r2SCAN-D4/SMD//B3LYP-D4 run on the aqueous cleavage of the B-O bond of B(OH)F-OSi(OH)3 (a cluster model of borosilicate glass) by OH⁻, 3 further explicit waters, etchant at 1 mol/L, associative path (remark: this method missed its lab check; the change with temperature is unreliable) finished: base-10 logarithm of the per-bond Eyring rate in s⁻¹ at 80 °C and an etchant concentration of 1 mol L⁻¹ = 4.2
HSE run on interstitial F in amorphous Ga2O3, at a site where it rests at charge -1 as a fluoride ion, with F bonded to Ga at 1.95 Å, Ga at 1.98 Å, Fermi level at the conduction band minimum, against ½F2 (remark: a learned potential made the glass; not checked against measurements; one site in one model) finished: formation energy of the defect in the -1 charge state = -3.82 eV
HSE06 on r2SCAN+rVV10 geometries run on free-standing wurtzite (P6_3mc) ZnO(0001) slab with 2 cation layers, 2×2 supercell, 2 OH⁻ adsorbed on the positive surface and as many H⁺ on the negative surface per 36 Å² cell (remark: not checked against measurements; rough, as the bare film leaves this phase) finished: E_ads per charge pair put on the faces of the bare film by taking up H₂O (negative if favourable) = -0.554 eV
optB88-vdW//rev-vdW-DF2 run on AlClF(ads) → AlCl(ads) + F(ads) on Al-terminated RuAl(100) (remark: the same calculation in rev-vdW-DF2 missed its lab check) finished: forward activation barrier from the adsorbed reactant = 0.59 eV
r2SCAN+rVV10 run on Si₀.₅Ge₀.₅(100)-(2×1):H (one H bonded to each dimer atom), band of the Ge-H stretch of GeH bonded to two Ge and Si (one mode per cell) at the reacting site before the step Si-H* + Hf(NMe2)4 → Si-Hf(NMe2)3* + HNMe2, in-plane cell area of 1.2 nm² (remark: one random arrangement of the alloy) finished: d_avg of the bonds involved in the stretching mode = 1.541 Å, Cartesian harmonic force constant k coupling the two atoms along their bond = 15.0 eV/Å²
PBE0-D3(BJ) run on gas-phase reaction GaH2(OSiMe3) → GaH2 + OSiMe3 (remark: not checked against measurements) finished: BDE at 298 K = 445.1 kJ/mol, reaction entropy at a temperature of 298 K and a pressure of 1 bar = 162 J/(mol K)
HSE06 on r2SCAN geometries run on one La interstitial in FSG (SiOF) with 7% F, charge q = +2, EF − E_VBM = Eg/2, mean of the per-cell minimum-energy sites (remark: not checked against measurements; the glass is a bond-switching model) finished: E_sol vs. isolated La atom = -4.60 eV
transition-state theory on HSE06//r2SCAN+rVV10 with r2SCAN+rVV10's prefactor run on lone Ni ad-atom directly on GaN(101̄0), with no layer in between (remark: the same calculation in r2SCAN+rVV10 missed its lab check on barriers; functionals disagree on its spin) finished: rate constant k_hop(25 °C) per path, second easiest direction = 9.7e-11 s⁻¹, rate constant k_hop(100 °C) per path, second easiest direction = 3.5e-06 s⁻¹, rate constant k_hop(250 °C) per path, second easiest direction = 0.56 s⁻¹, rate constant k_hop(400 °C) per path, second easiest direction = 430 s⁻¹
r2SCAN ΔSCF on r2SCAN+rVV10 geometries run on gaseous bis(1-dimethylamino-2-methyl-2-propoxo)germanium (Ge(dmamp)2), C atom (bonded to 3 H and C; the higher in binding energy of 2 such; one of 2 alike), isolated molecule finished: carbon 1s ionisation energy referred to the vacuum level and calibrated against one measured line = 289.90 eV, C 1s CLS relative to C coordinated to 4 H in an isolated CH₄ molecule = -0.94 eV, C 1s binding-energy shift excluding final-state relaxation, relative to C coordinated to 4 H in gaseous CH₄ = 0.01 eV, C 1s final-state shift (screening part only) vs. C bonded to 4 H in CH₄(g) = -0.95 eV
transition-state theory on optB88-vdW//r2SCAN+rVV10 run on bare Co(0001), reaction CoCp2 → Co(C5H5)* + C5H5* (CoCp2 = bis(cyclopentadienyl)cobalt) at a full inhibitor layer of aniline (bound by aniline → C6H6N* + ½ H2; 2.0 per nm²), 1.47 nm² cell, gas at 10 Pa (remark: not checked against measurements; a surface atom is drawn up, over an unknown barrier; an upper limit; from a constrained structure, not a true saddle; its electronic state is in doubt; the final products' energy is unknown; the true top may be higher; with estimated vibrations) finished: log₁₀ of the net reaction rate per surface site (s⁻¹) at 150 °C, side reactions ignored = -22.5, log₁₀ of the net reaction rate per surface site (s⁻¹) at 250 °C, side reactions ignored = -18.1, log₁₀ of the net reaction rate per surface site (s⁻¹) at 350 °C, side reactions ignored = -15.4
r²SCAN run on alpha-aluminum oxide (R3̄c), O interstitial, charge -2, C2 symmetry, local vibrational mode: the 2nd highest of 2, mostly of atoms other than the defect's O finished: fractional contribution to the mode kinetic energy from an O atom in the neighbourhood of the defect = 0.34, normalised kinetic energy distribution (KED) weight in the mode for a neighbouring O atom 2.19 Å away from the defect's O = 0.31, normalised kinetic energy distribution (KED) weight in the mode for a neighbouring O atom 2.15 Å away from the defect's O = 0.09, kinetic energy distribution (KED) fraction for the O atom in the defect = 0.07
r²SCAN run on amorphous multicomponent oxide with In, Ga and Zn cations in a mole ratio of 4:1:1, O atom (bonded to 3 In and 1 Ga at 1.84 to 2.48 Å), sample 3, generated by quenching, no defect introduced (remark: such values missed their lab check; a learned potential made the glass; the sign means little, as η is near 1) finished: ¹⁷O quadrupole coupling constant (C_Q) = 3.13 MHz, quadrupole asymmetry parameter η = 0.98
r2SCAN+rVV10 run on wurtzite AlN with Zn on 16.7% of the cation sites and Zr on 16.7% of the cation sites, (0001) film at -3% biaxial strain, one quasi-random Al32Zn8Zr8N48 cell (remark: not checked against measurements) finished: clamped static relative permittivity perpendicular to the c axis = 9.99, c-axis static dielectric constant, strain-clamped = 12.62
r2SCAN+rVV10 run on CoCp2 adsorbed on bare rutile SnO2(110), coverage 0.78 per nm², intact (remark: a self-trapped state could be lower; the gap nearly closes, so it's sensitive to the cell and method) finished: shortest non-bonded adsorbate H to surface O distance = 2.13 Å, largest Co-C bond length change, adsorbed minus free molecule = -0.106 Å, largest adsorption-induced change in C-C bond length = 0.026 Å, largest C-H bond length change, adsorbed minus free molecule = 0.012 Å
LAK on r2SCAN geometries run on amorphous multicomponent oxide with In, Ga and Zn cations in a mole ratio of 1:4:1, O atom (neighbours Ga at 1.82 Å (which has 4 O), Ga at 1.94 Å (5 O), Ga at 1.95 Å (4 O); 4.22 Å from the defect) at an O vacancy holding one H (charge 0; as H on metal; the missing O was bonded to 1 In and 3 Ga; nearest metals Ga at 1.8 Å, Ga at 2.0 Å, Ga at 2.4 Å, In at 2.5 Å and Ga at 3.3 Å) (remark: a learned potential made the glass; this form is never the stable one in HSE06) finished: Ns↑ − Ns↓ in the atom's PAW sphere = 0.009 electrons, p component of the local spin magnetization in the PAW sphere = 0.063 electrons
GGA-PBEsol run on hydrogen-terminated germanium (100)-(2×1) with one hydrogen atom at each end of every dimer, band of the Ge-Cl stretch of Cl bonded to Ge (one mode per cell) at the reacting site after the step Ge-H* + HfCl4 → Ge-Cl* + HfHCl3, in-plane cell area of 1.3 nm² (remark: not checked against measurements; the product may have lower forms) finished: integrated IR absorption intensity per cell, polarised along the surface normal = 16 km/mol
ωB97X-D3(BJ) run on gaseous Co(EtCp)H, name: (ethylcyclopentadienyl)hydridocobalt finished: ZPE = 3.996 eV
LC-ωPBE-D3(BJ)/SMD//B3LYP-D4 run on aqueous cleavage of the Si-O bond of SiH2(OSiH3)-OSiH3 (a cluster model of hydrogen silsesquioxane) by acid hydrolysis with H3O⁺, 3 added explicit waters, c(etchant) = 1 mol/L, along the associative path (remark: this method missed its lab check; probably too high, as the hydronium must stay beside the bond) finished: Gibbs free energy barrier at 25 °C (largest rise from the reactants or any preceding minimum) = 81.0 kJ/mol, base-10 logarithm of the per-bond Eyring rate in s⁻¹ at 25 °C and an etchant concentration of 1 mol L⁻¹ = -1.4
a mean-field microkinetic model on optB88-vdW//rev-vdW-DF2 (worse than guessing on published processes) run on thermal ALD of TiAl on Al-terminated γ-TiAl(110) using TiCl₄ followed by Al(C₂H₅)₃, doses: 10 Pa for 2 s then 100 Pa for 10 s, with 5 s purges (remark: this model missed its lab check; saturation is unsure, as dense layers rebuild the surface; no growth of TiAl, with solid TiC favoured; that may be false, as this functional puts deposition too far uphill; not yet steady) finished: net Al gain per ALD cycle at a substrate temperature of 100 °C = 0.0099 atoms/nm², net Ti gain per ALD cycle at a substrate temperature of 100 °C = 0.14 atoms/nm²
HSE run on monoclinic hafnia (P2₁/c), Au-for-Hf substitution, charge -2, spin 1/2, about C1 symmetry, nucleus: Hf with 7 O at 1.99 to 2.27 Å, 3.66 Å from the atom with the most spin (remark: hardly checked against measurements for such a metal; the isotropic part lacks core polarization) finished: hafnium-177 hyperfine interaction tensor eigenvalue closest to zero = 7.43 MHz, ¹⁷⁷Hf principal hyperfine coupling constant (middle by magnitude) = 8.12 MHz, ¹⁷⁷Hf HFC principal value Aii (greatest in magnitude) = 9.98 MHz
RPBE//rev-vdW-DF2 run on WI₄* → WI₃* + I* on the Si-terminated tetragonal WSi₂(112) surface (remark: the surface itself rearranges) finished: forward activation barrier from the adsorbed reactant = 0.02 eV
LDA run on wurtzite AlN with In on 33.3% of the cation sites, (0001) film at -3% biaxial strain, one quasi-random Al32In16N48 cell, single domain (remark: not checked against measurements) finished: elastic modulus C11 = 362 GPa, elastic modulus C12 = 168 GPa, elastic modulus C13 = 118 GPa, elastic modulus C33 = 403 GPa, elastic modulus C44 = 75 GPa
HSE run on IGZO (P2/m), Zn on the Ga site complexed with a Si-for-Ga substitution, Ga and Zn ordered in rows, charge +1, spin 1/2, about C1 symmetry, nucleus: Zn with 5 O at 1.95 to 2.17 Å, part of the defect, 2.15 Å from the atom with the most spin (remark: the isotropic part lacks core polarization) finished: smallest-magnitude principal value of the ⁶⁷Zn hyperfine tensor = -9.19 MHz, middle ⁶⁷Zn A-tensor principal value (ordered by magnitude) = -9.72 MHz, principal component of A(⁶⁷Zn) with the largest absolute value = -10.2 MHz
r2SCAN-D4//PBE0-D3(BJ) run on gas-phase reaction Zn(NEtMe)2 + H2S → Zn(NEtMe)(SH) + HNEtMe (remark: not checked against measurements; the reactants first form a complex; the barrier from the reactants' complex may be much higher) finished: single-step enthalpy barrier at 298 K from separated reactants = -24.7 kJ/mol